Simulation summary

Calculations on CHFClI → CHFI + Cl (gas phase) with CCSD(T)//ωB97X-D3(BJ) (remark: not checked against measurements) yield a bond dissociation energy at 0 K of 3.38 eV. Calculations on the dissociation of gaseous Mo(CO)2(PH3) into Mo(CO)(PH3) and CO with r²SCAN-D4//ωB97X-D3(BJ) (remark: not checked against measurements; a ground state's spin is unsure) yield a bond dissociation energy at 0 K of 2.79 eV.